With PBEsol ΔSCF on r2SCAN+rVV10 geometries, we obtain for a surface W atom (bonded to 10 W, and to Cl and Zr of the adsorbate; 0.1 Å above the adsorbate-free surface's top heavy atom; one of 4 alike) beside intact adsorbed ZrCl4 on W(110) (clean surface) (coverage 0.88 per nm²) (remark: its lab check passed, but had no case like this; partly dissociated, with a bond stretched by over 18%) a W 4f7/2 BE (vs. EF, one-point calibration to experiment) of 31.27 eV and a W 4f7/2 binding energy shift relative to the substrate peak of -0.12 eV.